Calculated properties

Calculations on Pb2FeTaO6 (#25) (+1% uniaxial strain parallel to [001]) with r2SCAN (remark: not the ground state) yield a lattice parameter a of 3.951 Å, a cell length b of 8.020 Å, a c of 4.174 Å, a calculated density of 9.380 g/cm^3, an avg. NN distance rNN of 2.017 Å and a minimum distance from Pb to its nearest neighbors of 2.382 Å.
Calculations on Mn3Pt5 (#10) with PBEsol yield a lattice parameter a of 5.425 Å, a cell length b of 3.857 Å, a c of 5.437 Å, a calculated density of 16.64 g/cm^3, an avg. NN distance rNN of 2.673 Å and a lattice angle β of the conventional cell of 90.99 degrees.